First-principles data

r2SCAN gives TiV4PdSb2 (P-4m2) a net spin moment of 0.0 μB/atom.
r2SCAN predicts that Rb2NaLaSb2 (Ibam) has a formation enthalpy of -0.8 eV atom⁻¹.
r2SCAN predicts that Sc3Mn3SiP2 (P-62m) has a volume of 15 Å³/atom.
r2SCAN+U+rVV10 gives Mn2AsCl (P-3m1) a D_calc of 4.31 g/cm³.
r2SCAN predicts that GdPt2Pb (P63/mmc) has a shear modulus G of 34.8 GPa and a tensile modulus of 95 GPa.
r2SCAN+rVV10 predicts that TaVO4 (Pnc2) has a decomposition energy ΔEd (compound minus competing phases) of 12 meV per atom.
r2SCAN+U gives Sr2FeMoO6 (I4/m) a formation enthalpy of -2.6 eV atom⁻¹.
r2SCAN gives K2OsBr6 (I4/mmm) a maximum local magnetic moment of 1.25 Bohr magnetons, a magnetization of 0.00 T and an E(lowest non-FM order) − E(FM) of -27 meV per magnetic atom.